Calculated properties

We ran r2SCAN+rVV10 with HSE06 band edges on Ba3Nb2O8(01-12)/CuGaS2(101) and found that its ΔEv (Ba3Nb2O8 relative to CuGaS2) is -2.36 eV and its ΔEc (Ba3Nb2O8 relative to CuGaS2) is 1.65 eV.